{"compound": "lithium interstitial in amorphous Ir45Ta55", "system": "relaxed from the largest voids, site-averaged", "method": "r2SCAN meta-GGA", "remark": "a learned potential made the glass", "Li Bader charge in the transition state for the lowest-barrier migration hop [e]": 0.81, "Bader volume of Li at the saddle point of the lowest-barrier hop [Å³]": 2.7, "on-site magnetic moment of lithium at the saddle point of the lowest-activation-energy hop [μB]": 0, "nearest-neighbour distance of Li at the saddle point of the lowest-barrier hop [Å]": 2.27}
{"compound": "zinc-blende gallium(III) arsenide", "space_group": "#216", "system": "(Li_i–Cu_Ga) defect complex, charge -1, atom: Li with 1 Cu at 2.38 Å, 3 Ga at 2.64 Å and 6 As at 2.69 to 2.91 Å, part of the defect", "method": "r2SCAN meta-GGA", "ground-state q_Bader(Li) [e]": 0.84}
{"compound": "lithium interstitial in amorphous HfO2", "system": "q = +1, ensemble mean over amorphous models, lowest-energy site in each", "method": "r2SCAN meta-GGA", "remark": "a learned potential made the glass", "electrons lost by Li according to Bader charge analysis [e]": 0.89, "net magnetic moment (spin) [μB]": 0.0}
{"compound": "monoclinic gallium(III) oxide", "system": "(H_i–Li_Ga) defect complex, charge -1, on the Ga site with 4 O at 1.84 to 1.87 Å, atom: Li with 4 O at 1.82 to 2.05 Å, part of the defect", "method": "r2SCAN meta-GGA", "ground-state q_Bader(Li) [e]": 0.84}
{"compound": "aluminium phosphide (AlP)", "space_group": "#216", "system": "Li interstitial at the (111) ISF, q = +1", "method": "r2SCAN (VASP)", "lithium Bader net charge at the most energetically favourable site within the fault [e]": 0.9, "d_min(Li–P) at the minimum-energy site in the fault [Å]": 2.478, "Q_Bader(Li), far from the fault [e]": 0.9, "smallest lithium–phosphorus separation well away from the fault [Å]": 2.380}